{"formula": "Al3Ga4P7", "sg": "Imm2", "xc": "r2SCAN meta-GGA", "length of lattice vector a [Å]": 3.865, "unit-cell edge length b [Å]": 27.05, "c-axis length [Å]": 5.461}
{"formula": "SnInZr2", "sg": "P4/mmm", "case": "Cd_In defect, 1 of 8 replaced", "xc": "r2SCAN meta-GGA", "length of lattice vector a [Å]": 4.481, "c-axis length [Å]": 4.380, "average distance from the dopant site to its 12 nearest neighbors [Å]": 3.135, "per-atom volume change ΔV/V_0 [%]": -0.266}
{"formula": "Ga6PdCe", "sg": "P4/mmm", "case": "Li_Ga defect (next to 5 Ga), 1 of 24 replaced", "xc": "DFT (PBEsol)", "length of lattice vector a [Å]": 4.289, "c-axis length [Å]": 7.888, "average distance from the dopant site to its 5 nearest neighbors [Å]": 2.404, "per-atom volume change ΔV/V_0 [%]": -0.706}
{"formula": "Pd4La2As3Te", "sg": "P-4m2", "xc": "r2SCAN meta-GGA", "length of lattice vector a [Å]": 4.485, "c-axis length [Å]": 10.32}
{"formula": "Pt3ZrS2Se6", "sg": "P3m1", "xc": "r2SCAN+D3(BJ)", "length of lattice vector a [Å]": 3.692, "c-axis length [Å]": 21.57}
{"formula": "Li4SeO5", "sg": "C2/c", "case": "S_Se defect, 1 of 4 replaced", "xc": "r2SCAN meta-GGA", "length of lattice vector a [Å]": 8.607, "unit-cell edge length b [Å]": 5.693, "c-axis length [Å]": 7.732, "average distance from the dopant site to its 5 nearest neighbors [Å]": 1.611, "per-atom volume change ΔV/V_0 [%]": -1.940}
{"formula": "VHf2NbC4", "sg": "C2/m", "xc": "DFT (PBEsol)", "length of lattice vector a [Å]": 10.45, "unit-cell edge length b [Å]": 3.149, "c-axis length [Å]": 5.444, "volumetric mass density [g cm⁻³]": 10.33, "mean NN distance [Å]": 2.188, "angle between the a and c axes of the conventional cell [degrees]": 99.89}
{"formula": "Ni2B", "sg": "Pnma", "xc": "r2SCAN meta-GGA", "length of lattice vector a [Å]": 5.204, "unit-cell edge length b [Å]": 3.202, "c-axis length [Å]": 6.240}
{"formula": "W2VSi6", "sg": "C222", "xc": "r2SCAN meta-GGA", "length of lattice vector a [Å]": 4.579, "unit-cell edge length b [Å]": 7.961, "c-axis length [Å]": 6.456, "volumetric mass density [g cm⁻³]": 8.285, "mean NN distance [Å]": 2.499, "separation of the closest pair of atoms [Å]": 2.485}
{"formula": "HfTaC2", "sg": "P3m1", "case": "Nb substituting for Hf (site 1 of 3), 1 in 9", "xc": "r2SCAN meta-GGA", "length of lattice vector a [Å]": 3.206, "c-axis length [Å]": 15.73, "average distance from the dopant site to its 6 nearest neighbors [Å]": 2.270, "per-atom volume change ΔV/V_0 [%]": -0.587}
{"formula": "In7Te10", "sg": "R32", "case": "Ge_In defect (site 3 of 3), 1 of 14 replaced", "xc": "DFT (PBEsol)", "length of lattice vector a [Å]": 14.77, "c-axis length [Å]": 18.85, "average distance from the dopant site to its 4 nearest neighbors [Å]": 2.750, "per-atom volume change ΔV/V_0 [%]": -1.229}
{"formula": "AuBa2Sb", "sg": "P4/mmm", "xc": "r2SCAN meta-GGA", "length of lattice vector a [Å]": 5.803, "c-axis length [Å]": 4.209}
{"formula": "BaYCuSe3", "sg": "P21/m", "xc": "HSE06 hybrid DFT", "length of lattice vector a [Å]": 8.805, "unit-cell edge length b [Å]": 4.161, "c-axis length [Å]": 9.233, "volumetric mass density [g cm⁻³]": 5.363, "mean NN distance [Å]": 2.746, "angle between the a and c axes of the conventional cell [degrees]": 105.4}
{"formula": "Al7Ti6", "sg": "R-3m", "xc": "r2SCAN meta-GGA", "length of lattice vector a [Å]": 5.134, "c-axis length [Å]": 27.39}
{"formula": "Ni8Co3", "sg": "C2/m", "xc": "DFT (PBEsol)", "length of lattice vector a [Å]": 7.786, "unit-cell edge length b [Å]": 3.451, "c-axis length [Å]": 8.801, "volumetric mass density [g cm⁻³]": 9.389, "mean NN distance [Å]": 2.434, "angle between the a and c axes of the conventional cell [degrees]": 104.8}
{"formula": "ScClI2", "sg": "C2/m", "xc": "r2SCAN+D3(BJ)", "length of lattice vector a [Å]": 7.149, "unit-cell edge length b [Å]": 11.72, "c-axis length [Å]": 7.199, "volumetric mass density [g cm⁻³]": 3.874, "mean NN distance [Å]": 2.688, "angle between the a and c axes of the conventional cell [degrees]": 108.1}
{"formula": "Sn2CaS3", "sg": "I4/mmm", "case": "Bi_Sn defect, 1 of 10 replaced", "xc": "r2SCAN meta-GGA", "length of lattice vector a [Å]": 4.098, "c-axis length [Å]": 17.39, "average distance from the dopant site to its 6 nearest neighbors [Å]": 2.875, "per-atom volume change ΔV/V_0 [%]": 0.430}
{"formula": "AlGaInSb3", "sg": "P3m1", "case": "Ge_In defect (site 1 of 2), 1 of 6 replaced", "xc": "r2SCAN meta-GGA", "length of lattice vector a [Å]": 4.451, "c-axis length [Å]": 21.70, "average distance from the dopant site to its 4 nearest neighbors [Å]": 2.699, "per-atom volume change ΔV/V_0 [%]": -0.237}
{"formula": "Ta2Mo3", "sg": "R-3m", "xc": "r2SCAN meta-GGA", "length of lattice vector a [Å]": 4.512, "c-axis length [Å]": 14.02, "volumetric mass density [g cm⁻³]": 13.10, "mean NN distance [Å]": 2.738, "separation of the closest pair of atoms [Å]": 2.726}
{"formula": "SnNi7", "sg": "Fm-3m", "case": "Mn_Ni defect (next to 12 Ni), 1 of 28 replaced", "xc": "DFT (PBEsol)", "length of lattice vector a [Å]": 7.165, "average distance from the dopant site to its 12 nearest neighbors [Å]": 2.543, "per-atom volume change ΔV/V_0 [%]": 0.333}
{"formula": "CsCl-type InPd", "case": "Mo_Pd defect, 1 of 16 replaced", "xc": "r2SCAN meta-GGA", "length of lattice vector a [Å]": 3.269, "average distance from the dopant site to its 8 nearest neighbors [Å]": 2.838, "per-atom volume change ΔV/V_0 [%]": 0.176}
{"formula": "spinel Mg2SiO4", "xc": "HSE06 hybrid DFT", "length of lattice vector a [Å]": 8.057, "volumetric mass density [g cm⁻³]": 3.574, "mean NN distance [Å]": 1.777, "mean Si–neighbor distance (4 nearest neighbors) [Å]": 1.662, "experiment": "a = 8.065 Å (γ, spinel type (ringwoodite), single crystal), density = 3.55 g/cm³ (ringwoodite (γ, spinel))"}
{"formula": "Sc4InAlN6", "sg": "Pmm2", "case": "Pb substituting for In, 1 in 4", "xc": "r2SCAN meta-GGA", "length of lattice vector a [Å]": 3.154, "unit-cell edge length b [Å]": 4.516, "c-axis length [Å]": 9.441, "average distance from the dopant site to its 6 nearest neighbors [Å]": 2.273, "per-atom volume change ΔV/V_0 [%]": 0.758}
{"formula": "Al4Ca", "sg": "I4/mmm", "xc": "r2SCAN meta-GGA", "length of lattice vector a [Å]": 4.334, "c-axis length [Å]": 11.19, "experiment": "a = 4.36 Å (BaAl4 type)"}
{"formula": "Sn3AlLa4", "sg": "Pmm2", "case": "Cd_Al defect, 1 of 4 replaced", "xc": "r2SCAN meta-GGA", "length of lattice vector a [Å]": 4.439, "unit-cell edge length b [Å]": 4.811, "c-axis length [Å]": 11.97, "average distance from the dopant site to its 2 nearest neighbors [Å]": 2.962, "per-atom volume change ΔV/V_0 [%]": 0.550}
{"formula": "AlGa2Mn3", "sg": "Cmmm", "xc": "r2SCAN meta-GGA", "length of lattice vector a [Å]": 3.798, "unit-cell edge length b [Å]": 11.41, "c-axis length [Å]": 3.729}
{"formula": "Al12Cu3Ag", "sg": "Fmmm", "xc": "r2SCAN meta-GGA", "length of lattice vector a [Å]": 5.584, "unit-cell edge length b [Å]": 5.586, "c-axis length [Å]": 30.80}
{"formula": "WNbTa2S8", "sg": "P3m1", "xc": "r2SCAN+rVV10", "length of lattice vector a [Å]": 3.289, "c-axis length [Å]": 24.74}
{"formula": "In11Sr3", "sg": "C2/m", "case": "K_Sr defect (12-fold site), 1 of 6 replaced", "xc": "DFT (PBEsol)", "length of lattice vector a [Å]": 12.18, "unit-cell edge length b [Å]": 14.29, "c-axis length [Å]": 4.865, "average distance from the dopant site to its 12 nearest neighbors [Å]": 3.657, "per-atom volume change ΔV/V_0 [%]": 0.732}
{"formula": "AuPd5Sr8", "sg": "I-4", "xc": "r2SCAN meta-GGA", "length of lattice vector a [Å]": 9.433, "c-axis length [Å]": 9.386}
{"formula": "IrY2Si2", "sg": "C2/m", "case": "Ge_Si defect (next to 1 Ir, 1 Si and 7 Y), 1 of 12 replaced", "xc": "r2SCAN meta-GGA", "length of lattice vector a [Å]": 10.62, "unit-cell edge length b [Å]": 4.208, "c-axis length [Å]": 10.07, "average distance from the dopant site to its 9 nearest neighbors [Å]": 2.926, "per-atom volume change ΔV/V_0 [%]": 0.316}
{"formula": "Al3GaAs2Sb2", "sg": "Cm", "xc": "HSE06 hybrid DFT", "length of lattice vector a [Å]": 13.91, "unit-cell edge length b [Å]": 4.186, "c-axis length [Å]": 7.246, "volumetric mass density [g cm⁻³]": 4.347, "mean NN distance [Å]": 2.516, "angle between the a and c axes of the conventional cell [degrees]": 100.0}